[DFT-r2SCAN] MnIr3 intermetallic [I4/mmm], neutral Ir vacancy defect (site 1 of 2), 32-atom simulation cell: DOS near EF (about ±0.4 eV) = 0.848 states/eV per atom, spin polarisation in the vicinity of the Fermi level = -4.57 %, total magnetic moment per cell = 1.145 μB, largest on-site spin moment = 3.718 μB
[DFT-r2SCAN] rock-salt InAs [Fm-3m]: lattice parameter along the a axis = 5.685 Å
[DFT (LDA)] Y5ZrSb6 (yttrium zirconium antimonide) [C2/m], neutral antisite Zr on the Y sublattice (site 2 of 3), 36-atom simulation cell: DOS near EF (about ±0.4 eV) = 0.344 states/eV per atom
[DFT-PBEsol] NbWMo3 [I4mm], (110) surface, 8.9 Å film: surface energy γ = 3.09 J/m2